According to GGA-PBEsol, wurtzite Al0.75Sc0.25N with Lu on 4.17% of the cation sites (stress-free, one quasi-random Al34Sc12Lu2N48 cell) (remark: the same calculation in r2SCAN+rVV10 missed its lab check) has an electromechanical coupling kt² of 18.6 %.
According to HSE, wurtzite GaN with Dy on 16.7% of the cation sites (stress-free, one quasi-random Ga40Dy8N48 cell) (remark: not checked against measurements) has an electromechanical coupling kt² of 4.8 %.
At the GGA-PBEsol level, wurtzite-structure Al₀.₆₇Sc₀.₃₃N with 8.33% of its cation sites occupied by B ((0001) film at -1% biaxial strain, one quasi-random Al28Sc16B4N48 cell) (remark: the same calculation in r2SCAN+rVV10 missed its lab check) shows an electromechanical coupling kt² of 11.5 %.
At the r²SCAN+rVV10 level, wurtzite AlN with Sr on 8.33% of the cation sites and Si on 8.33% of the cation sites (stress-free, one quasi-random Al40Sr4Si4N48 cell) (remark: this method missed its lab check) shows an electromechanical coupling kt² of 4.6 %.
According to r²SCAN+rVV10, wurtzite-structure AlN with 27.1% of its cation sites occupied by Sc ((0001) film at -1% biaxial strain, one quasi-random Al35Sc13N48 cell) (remark: this method missed its lab check) has an electromechanical coupling kt² of 12.0 %.
At the r²SCAN+rVV10 level, wurtzite GaN with 16.7% Zn and 16.7% Si on the cation sublattice (stress-free, one quasi-random Ga32Zn8Si8N48 cell) (remark: not checked against measurements) shows an electromechanical coupling kt² of 1.4 %.
According to r²SCAN, wurtzite AlN with Mg on 16.7% of the cation sites and Si on 16.7% of the cation sites ((0001) film at -2% biaxial strain, one quasi-random Al32Mg8Si8N48 cell) (remark: the same calculation in r2SCAN+rVV10 missed its lab check) has an electromechanical coupling kt² of 3.3 %.
According to DFT-LDA, wurtzite AlN with 8.33% Ga and 8.33% La on the cation sublattice (stress-free, one quasi-random Al40Ga4La4N48 cell) (remark: the same calculation in r2SCAN+rVV10 missed its lab check) has an electromechanical coupling kt² of 7.5 %.
At the r²SCAN level, Be-substituted wurtzite GaN, 18.8% on cation sites, with 6.25% of N sites vacant to compensate (stress-free, one quasi-random Ga39Be9N45 cell) (remark: not checked against measurements) shows an electromechanical coupling kt² of 1.6 %.
At the r²SCAN+rVV10 level, wurtzite-structure GaN with 16.7% of its cation sites occupied by Sb (stress-free, one quasi-random Ga40Sb8N48 cell) (remark: not checked against measurements; the gap is narrow, which makes responses unsure) shows an electromechanical coupling kt² of 0.1 %.
At the DFT-LDA level, wurtzite-structure Al₀.₆₇Sc₀.₃₃N with 16.7% of its cation sites occupied by B ((0001) film at -2% biaxial strain, one quasi-random Al24Sc16B8N48 cell) (remark: the same calculation in r2SCAN+rVV10 missed its lab check) shows an electromechanical coupling kt² of 12.0 %.
According to r²SCAN+rVV10, Be,O-codoped wurtzite Al₀.₇₅Sc₀.₂₅N with 2.08% of the cation sites occupied by Be and 2.08% of the anion sites by O (stress-free, one quasi-random Al35Sc12BeN47O cell) (remark: this method missed its lab check) has an electromechanical coupling kt² of 16.6 %.